Task: estimate the PBEsol on HSE06 geometries result for Zn on Al's site next to Zn on Al's site in alpha-Al2O3 (space group R-3c) (charge -1, spin 1/2, about C1 symmetry, nucleus: O with 3 Al at 1.82 to 1.93 Å and 1 Zn at 1.92 Å, 3.91 Å from the atom with the most spin) (remark: HSE06, which gave the structure, may spread the hole too far).
Answer: a_iso(¹⁷O) -9.36 MHz, ¹⁷O anisotropic HFCC A_aniso (A∥ = A_iso + 2A_aniso) -10.1 MHz, quadrupolar coupling constant χ of oxygen-17 2.39 MHz and local spin population from Voronoi analysis 0.061 electrons

Task: estimate the HSE06 result for a S–Sc defect pair (S_{O}–Sc_{Hf}) in monoclinic hafnia (space group #14) (charge 0, spin 1/2, on the O site with 3 Hf at a mean 2.08 Å, about C1 symmetry, nucleus: O with 2 Hf at 2.04 to 2.07 Å and 1 Sc at 2.25 Å, 2.35 Å from the atom with the most spin) (remark: this charge is never the stable one).
Answer: a_iso(¹⁷O) -57.7 MHz, ¹⁷O anisotropic HFCC A_aniso (A∥ = A_iso + 2A_aniso) -46.3 MHz, quadrupolar coupling constant χ of oxygen-17 -3.56 MHz, electric field gradient asymmetry parameter 0.45, local spin population from Voronoi analysis 0.278 electrons and integrated s spin density inside the atomic PAW sphere 0.009 electrons

Q: What does r2SCAN on HSE06 geometries give for Co on Zr's site in monoclinic ZrO2 (space group P21/c) (charge -2, spin 3/2, about C1 symmetry, nucleus: O with 3 Zr at 2.10 to 2.22 Å and 1 Co at 2.25 Å, 2.25 Å from the atom with the most spin) (remark: in a test radical the isotropic part was over 25% off the all-electron value)?
A: The a_iso(¹⁷O) is -10.2 MHz and the ¹⁷O anisotropic HFCC A_aniso (A∥ = A_iso + 2A_aniso) is -2.68 MHz.